Simulation summary

Crystal; Space group; Functional; Remark; Energy of mixing from LaAu4 and LaAg4 in the I4/mmm structure [meV/atom]
Au2Ag2La; Immm; r2SCAN; doubtful: the cell and its end members may not have kept one structure; -47.24
AuAg3La; Imm2; PET-OMat-S (machine-learned potential); doubtful: the cell and its end members may not have kept one structure; -24.50